SiH3/Mo(321), slab area 1.11 × 10⁻¹⁴ cm² per cell / rev-vdW-DF2 (remark: at best metastable in rev-vdW-DF2) / Φ(θ = 6.3 nm⁻²) 4.71 eV / average Bader charge per adsorbate at a coverage of 6.3 nm⁻² -0.42 e
pseudomorphic Ni/WC(0001) with a clean, W-terminated substrate, 1-monolayer film / r2SCAN+rVV10 / vacuum level relative to the Fermi level 4.07 eV / d_min between first-ML atoms and substrate W 2.52 angstrom / net atomic charge from Bader analysis, per first-layer atom -0.31 e / unsigned Hirshfeld spin moment per atom in the outermost layer 0.50 μB / d-band center of the top layer relative to the Fermi level -1.51 eV